A surface Ir atom (bonded to 9 Ir, and to 2 C of the adsorbate; 1.1 Å below the adsorbate-free surface's top heavy atom; one of 2 alike) beside intact adsorbed aniline on (2×2)-O_fcc/Ir(111) at θ_O = 0.25 (surface coverage 0.98 nm⁻²) was studied in r2SCAN+rVV10 (remark: a bond of the surface opens), where its d_min(Ir–Ir) equals 2.68 Å, its upper end of the Ir–Ir bond-length range equals 2.79 Å, its d_min(Ir_surf–C_ads) equals 2.17 Å and its maximum Ir–C bond distance to the adsorbate equals 2.24 Å.